Calculated properties

Crystal, Space group, System, Method, Remark, Result
beta-Mn3Al9Si(10-11) surface, -, "top layer Mn, then Si, Mn and 2 Al", DFT-r2SCAN, -, work function Φ 4.12 eV
beta-Si3N4, -, H_i–O_N pair, PBE0, the host may rearrange around O_N–H_i(-4); some electrons of O_N–H_i(-4) may be the host's own; O_N–H_i(-4) may not be converged, (-2/-4) charge transition level above the VBM 5.84 eV
Ag2Al2SeS3, C2, "neutral Se vacancy, Se-rich", DFT-r2SCAN, -, energy of formation 2.92 eV
BaGe5(011) surface, "Imma, orthorhombic", "top layer Ge, then Ge and Ge", DFT-r2SCAN, -, work function Φ 4.04 eV
tetragonal Fe2B, I4/mcm, dilute V solute on Fe's site, DFT-r2SCAN, -, dissolution enthalpy under solute-saturated conditions 1.02 eV; solute relaxation volume 1.0 Å³ per solute atom; μ_solute -0.5 μ_B
BN, F-43m, "As migration by the vacancy mechanism, zinc-blende, on N's site, paired with a vacancy of N, charge +1", DFT-HSE06, -, 3D migration energy barrier E_m 7.22 eV; highest transition-state energy among solute hops 4.68 eV
Ca3AlN3, P21/c, interstitial N, r2SCAN with HSE06 band edges, further charges may be stable, (+3/+1) charge transition level above the VBM 0.42 eV; (+3/+1) charge transition level below the CBM 3.22 eV; (+1/0) charge transition level above the VBM 1.06 eV; donor ionization energy (+1/0) 2.58 eV; acceptor ionization energy (0/-1) 1.36 eV; (0/-1) charge transition level below the CBM 2.28 eV
half-Heusler HoAuPb(111) surface, -, "top layer Pb, then Au and, on the other side, top layer Ho, then Au", DFT-r2SCAN, -, averaged surface energy E_surf 1.18 J/m2; azimuthally averaged mean surface stress (tensile > 0) -0.1 N/m